Computed values

Y4PdAg2Ga (R-3m), (10-10) surface, 4.3 Å film
functional: PET-OMAD-S (machine-learned potential)
surface energy: 1.12 J/m2

chromium diarsenide (CrAs2) (Cmc21, #36), (010)-oriented surface, 22.7 Å film
functional: MS-B86bl
remark: doubtful: it includes the strain energy of another functional's geometry
surface energy: 0.91 J/m2

CuTiGe (Pnma), (010) surface, 7.6 Å film
functional: DFT (LDA)
remark: doubtful: it includes the strain energy of another functional's geometry
surface energy: 2.17 J/m2

Y5RhAu4 (P4/mmm), (110) surface, 10.0 Å film
functional: DFT-PBEsol
surface energy: 1.09 J/m2

InGaP2 (R-3m, #166), (11-20)-oriented surface, 9.9 Å film
functional: r2SCAN+rVV10
surface energy: 0.89 J/m2

CsRbCd2P2 (P-3m1, #164), (11-20)-oriented surface, 11.0 Å film
functional: PET-MAD-S 1.6 (machine-learned potential)
surface energy: 0.46 J/m2

LaY5Sb6 (C2/m, #12), (010)-oriented surface, 19.6 Å film
functional: DFT (LDA)
remark: doubtful: it includes the strain energy of another functional's geometry
surface energy: 1.27 J/m2

Ti4Mo (P21/m, #11), (010)-oriented surface, 4.4 Å film
functional: EAM (force field)
remark: doubtful
surface energy: 1.47 J/m2